First-principles data

compound & case & method & intramolecular O-O bond length [Å] & largest sheet-atom displacement [Å] & total spin magnetic moment [μB] \\
\hline
one O2 molecule on a free-standing h-BN monolayer with a four-atom, N-centred triangular pore, each of the 6 pore-edge atoms saturated by one H & in the van der Waals well & r2SCAN+rVV10 & 1.223 & 0.03 & 2 \\